First-principles data

crystal	symmetry	functional	result
Ta14NbRh	Cmmm	r²SCAN	mean Ta Bader volume 17.6 Å³; mean Nb Bader volume 16.4 Å³; mean Rh Bader volume 20.6 Å³
CrYbTeO6	P-31c, No. 163	r2SCAN+U	electron effective mass along c 20 m0
UBrCl2	Cmcm, No. 63	r2SCAN+rVV10	abs(m_spin) on U (SOC) 2.63 μB
Hf-Co-Ga compound Hf2Co3Ga	P6_3/mmc, No. 194	r²SCAN	magnetization M 0.00 Bohr magnetons per atom